First-principles data

Compound; Symmetry; System; Functional; Remark; Result; lab value
ZnInGaO₄ (indium gallium zinc oxide); R3m; oxygen vacancies, neutral defect at the Ga1In3-coordinated O site, ordered configuration; PBEsol; "its small supercell probably lowers the symmetry; a lower structure may have been missed; this charge state may not be the stable one"; "d(vac–In) for the 2 In atoms closest to the vacancy 2.14 Å; separation between the vacant lattice site and its 3rd nearest indium atom 2.21 Å; distance of the nearest gallium neighbor from the vacancy center 2.22 Å; d(vac–O) for the 3 O atoms closest to the vacancy 2.59 Å"; -
non-crystalline In–Ga–Zn oxide with [In]:[Ga]:[Zn] = 1:2:1; -; O atom (bonded to 3 Ga at 1.89 to 1.98 Å), non-defective cell, melt-quench realization 3; r²SCAN; "such values missed their lab check; a learned potential made the glass"; "¹⁷O C_Q 4.47 MHz; asymmetry parameter η of the electric field gradient tensor 0.34"; -
fcc rhodium; -; vacancy-assisted diffusion of substitutional Co on Rh sites, path: the lowest for long-range travel; PBEsol; -; migration barrier Em 1.68 eV; -
baddeleyite-type hafnium oxide; -; oxygen divacancy (VO–VO), charge -1, spin 1/2, on the O site with 4 Hf at a mean 2.20 Å and the O site with 4 Hf at a mean 2.20 Å, about Ci symmetry, nucleus: Hf with 7 O at 2.04 to 2.24 Å, 4.05 Å from the atom with the most spin, mean of 2 alike; DD-PBE0 on HSE06 geometries; -; N↑ − N↓ in the atom's Voronoi cell 0.002 electrons; -
RuCp2 adsorbed on Ru(10-15) precovered with 1.8 (Cp) per nm²; -; supercell area of 1.69 nm²; r2SCAN+rVV10//rev-vdW-DF2; "the same calculation in rev-vdW-DF2 missed its lab check on clean surfaces; an adsorbed state may be short-lived; it binds differently on the clean surface"; change in E_ads with respect to the pristine surface (positive = less strongly bound) 1.38 eV; -
polar orthorhombic ZrO₂ with Sn substituting for 18.8% of the cations; -; zero pressure, single Zr₂₆Sn₆O₆₄ SQS realization, uniform (no nucleation or domain walls) switching via Pbcm with through-plane O displacement past the cations; PBEsol; "the same calculation in r2SCAN+rVV10 missed its lab check; real films switch at far lower fields"; "forward-switching intrinsic Ec, from the steepest gradient of the energy–polarization path 13.4 MV/cm; intrinsic switching field from the maximum slope of the energy path, backward 13.4 MV/cm"; -
B substituting for Si at the (211) twin boundary in C11b MoSi2; -; substituting on the most open Si site, one solute atom per 0.85 nm²; r²SCAN; not checked against measurements; E_seg vs. substitutional solute in bulk MoSi₂ (E_seg < 0: segregation favored) -0.21 eV; -
bond scission of adsorbed CH₃C(CH)OH that gives CH₃C(C)OH* and H* on iridium (111); -; -; optB88-vdW//rev-vdW-DF2; not checked against measurements; reaction energy at infinite separation of the adsorbed species -0.59 eV; -
S substituting for Al at the Σ7 (321)[-111] symmetric tilt grain boundary in CsCl-type RuAl; -; 1.0 solute atoms per nm²; r²SCAN; -; "shortest sulfur-ruthenium distance 2.24 Å; shortest sulfur-aluminum distance 2.74 Å; net Bader charge of the S solute atom -0.64 e; expansion normal to the boundary relative to the clean boundary -0.03 Å"; -
hydroxylated α-cristobalite SiO₂(101) with 4.9 single silanols per nm²; -; reaction OH* + CF3COOH → O2CCF3* + H2O (surface group's replacement), 1.63 nm² supercell; ωB97M-V//r2SCAN+rVV10 with a CCSD(T) cluster correction; not checked against measurements; "adsorption energy of the reactant before it reacts (negative values mean binding) -0.85 eV; ΔE_rxn from the separated reactants to the separated products 0.06 eV; E(adsorbed products) − E(separated reactants), before desorption -0.46 eV; desorption energy E_des (gaseous product) 0.52 eV"; -
single Rh atom on free-standing monolayer 1H-WS₂ with a single W vacancy; -; landing site, 80 atoms in the sheet supercell; HSE06+rVV10 on r2SCAN+rVV10 geometries; -; "absolute HOMO level on the vacuum scale, atom side -5.53 eV; energy of the lowest unoccupied state referenced to the atom-side vacuum level -4.77 eV"; -
corundum (alumina); -; Ta interstitial defect (Taᵢ); r2SCAN with HSE06 band edges; "a lower state may be missing; spin-orbit coupling matters here, and is left out; less sure for a partly filled d or f shell; an unsure finite-size correction; the host's gap may be too narrow"; "charge-state transition level (+3/+1) referenced to the VBM 5.36 eV; charge-state transition level (+3/+1) under the CBM 2.75 eV"; -
a-Si₃N₄ with 4.3 NH₂/nm² and 4.3 NH/nm²; -; "reaction RuCpEt(CO)2 → RuC9H10O2* (in which the surface's Si-N bond parts; RuCpEt(CO)2 = dicarbonyl(cyclopentadienyl)(ethyl)ruthenium), surface cell area 1.16 nm²"; r2SCAN+rVV10; "its edge-sharing tetrahedra may be unusually reactive; one patch of a glass that a learned potential made; the slab has a lower form"; "length of the new O-Si bond in the product 1.67 Å; length of the new C-N bond in the product 1.34 Å"; -
5-layer stack of BN in Ab Bc Ab Ca Ac stacking; -; stacking order: bottom → top, anions: uppercase; optB86b-vdW; not checked against measurements; "fixed lattice constant (a = a_monolayer) 2.510 Å; interlayer E_bind (per interface) 25.49 meV/Å^2; Δφ (electrostatic potential in vacuum, above minus below) -149.9 mV; OOP 2D polarization (positive when pointing up) -1.327 pC/m"; -
amorphous In-Ga-Zn oxide (In:Ga:Zn = 5:1:3); -; "O atom (of a hydroxyl; neighbours Zn at 1.91 Å (which has 4 O), Zn at 1.97 Å (4 O), Zn at 2.12 Å (5 O); H at 1.007 Å; 1.01 Å from the defect) at interstitial H (charge -1; as a hydroxyl; nearest metals Zn at 2.5 Å, Zn at 2.6 Å, Zn at 2.6 Å, In at 2.9 Å and In at 2.9 Å)"; HSE06 on r2SCAN geometries; "such values missed their lab check; a learned potential made the glass; metals trap two of the electrons, and in HSE06 such forms are almost never as stable as charge +1; includes a lasting rearrangement of the glass"; "¹⁷O C_Q -4.25 MHz; asymmetry parameter η of the electric field gradient tensor 0.39"; -
Si₀.₅Ge₀.₅(100)-(2×1):H (one H per dimer atom); -; etch step (*Ge)(*GeH)(*Si)SiF + HF(g) + H2O(g) → (*Ge)(*GeH)SiF2 + *SiH + H2O(g) (HF breaking the Si-Si back bond, with H2O as the proton's relay), reactant geometry at Si: r(Si–F) = 1.61, r(Si–Si) = 2.36, r(Si–Ge) = 2.40 and 2.46 Å, scissile bond 2.36 Å, A_cell = 1.22 nm²; r2SCAN+rVV10; "its k-points omit Γ, so the gap may be too wide; one random arrangement of the alloy"; "slab valence band maximum (VBM) including surface states, relative to vacuum, before reaction -5.23 eV; lowest unoccupied orbital energy of the initial slab on the absolute vacuum scale -3.60 eV; highest occupied energy level of the slab relative to vacuum after the reaction step and removal of any gaseous product -5.37 eV; vacuum-referenced energy of the slab's lowest unoccupied state after reaction and desorption of any volatile product -3.61 eV"; -
diamond cubic Si; Fd-3m; interstitial Mg, in its lowest form at each charge; DD-r2SCAN; -; "charge-state transition level (+2/+1) referenced to the VBM 0.85 eV; rate of change with pressure of ET − EV for the (+2/+1) level -10 meV/GPa; pressure derivative of the (+2/+1) level depth below the conduction-band minimum -7 meV/GPa"; Si (Fd-3m): defect level below the conduction band 0.11 eV (for Mg, double donor, first level, interstitial Mg, absorption and ESR)
a-InGaO (In:Ga = 3:1); -; "O atom (bonded to 3 In and 1 Ga; 3.45 Å from the defect) at interstitial H (charge -1; as H on metal; nearest metals In at 1.8 Å, In at 2.0 Å, Ga at 2.8 Å, In at 3.0 Å and Ga at 3.7 Å)"; r²SCAN; "not checked against measurements; a learned potential made the glass; usually not the lowest form at this charge; without the cell's charged background, about 0.2 eV higher per unit of positive charge; with the core hole its sign may differ"; "initial-state chemical shift of the O 1s binding energy from its mean in the defect-free film 0.06 eV; O 1s binding energy shift without final-state effects, relative to the same atom in the absence of the defect -0.10 eV"; -
phosphosilicate glass with one P to eight Si (modelled as Si32P4O74); -; reaction Si-O + HCl → Si-Cl + H-O of one molecule with one Si-O bond, at one 1.61 Å bond picked as typical, with the attacked Si bonded to 4 O, and the leaving O to 2 Si at an angle of 158° to the bond, in the product; r2SCAN+rVV10; the glass is a bond-switching model; "net charge on the attacked Si by Bader partitioning 3.20 e; Bader charge on the leaving O atom -1.47 e; Bader charge on the Cl atom of the molecule -0.75 e; net Bader charge on the transferring H 0.67 e"; -
reaction 3 Rh(CH2CHCH2)(CO)2(g) + 4/3 Si3H8(g) → Rh3Si4(s) + 3 CH3CHCH2(g) + 6 CO(g) + 23/6 H2(g); -; -; optB88-vdW//rev-vdW-DF2; this method missed its lab check, putting depositions too far uphill; "electronic energy of reaction -3.42 eV; Gibbs free energy change at 200 °C for gaseous reactants and products each at 1 bar -8.52 eV; Gibbs free energy change at 300 °C for gaseous reactants and products each at 1 bar -9.53 eV; Gibbs free energy change at 400 °C for gaseous reactants and products each at 1 bar -10.53 eV"; -
clean (110) facet of Mo; -; "MoCl5 adsorbed on a full inhibitor layer of acetone (bound by acetone → C3H5O* + ½ H2; 4.6 per nm²), 1.54 nm² periodic slab, gas held at 10 Pa"; transition-state theory on r2SCAN+rVV10; "not checked against measurements; each molecule is taken to wait as the bound ion; the adsorbed precursor is ionized, so this holds only at about one per cell; with estimated vibrations"; log10 θeq of the intact molecule at 400 °C, neglecting reactions -0.2; -
gas-phase reaction GaCl3(py) → GaCl3 + pyridine; -; py: pyridine; PBE0-D3(BJ); this method missed its lab check; "ΔH_diss(298 K) of the bond 143.2 kJ mol⁻¹; reaction entropy at 298 K and 1 bar 151 J/(mol K)"; -
sublimation Al2(NMe2)4(Me)2(s) → Al2(NMe2)4(Me)2(g); -; hypothetical P21/c molecular crystal with the packing of its Ga counterpart, primitive cell with Z = 4, disorder represented by an ordered model; rev-vdW-DF2; "this method missed its lab check on differences between like compounds; this functional's sublimation energies depend on the pseudopotentials"; "vibrationless sublimation energy Δ_subE at 0 K 106.4 kJ mol⁻¹; ΔH_sub(298 K) estimated as ΔE_static − 2RT 101.5 kJ mol⁻¹; rigid-molecule static sublimation energy (in-crystal molecular geometry) 108.8 kJ mol⁻¹; monomer relaxation energy E(optimized) − E(crystal geometry) -2.3 kJ mol⁻¹"; -
adsorbed CH₃CH₂CH₃ on Si-terminated NbSi₂(10-12); -; -; rev-vdW-DF2; -; r(C–C) within the adsorbate 1.53 Å; -